Computed values

* α-aluminum oxide in No. 167, Sb replacing Al, charge -1, spin 1/2, about C3 symmetry, nucleus: Al with 6 O at 1.88 to 2.00 Å, 3.17 Å from the atom with the most spin: HSE06 (remark: the isotropic part lacks core polarization) isotropic hyperfine parameter a for ²⁷Al -4.22 MHz, ²⁷Al anisotropic hyperfine constant b (A∥ = a + 2b) 1.82 MHz
* wurtzite AlN in P63mc, interstitial Al, charge +2, spin 1/2, about C3v symmetry, nucleus: Al with 3 N at 1.83 Å and 6 Al at 2.41 Å, part of the defect and with the most spin: HSE06 (remark: this charge is never the stable one; the isotropic part lacks core polarization) isotropic hyperfine parameter a for ²⁷Al 1030 MHz, ²⁷Al anisotropic hyperfine constant b (A∥ = a + 2b) 48.5 MHz